Calculated properties

| Formula | Space group | Case | Method | Density of states within about 0.2 eV of the Fermi level [states/eV per atom] |
|---|---|---|---|---|
| Li3Ga2 | No. 166 | - | r2SCAN+D3(BJ) | 0.180 |
| LaYC2I2 | No. 8 | nanosheet, 2 layers | PBE+D3(BJ) | 0.296 |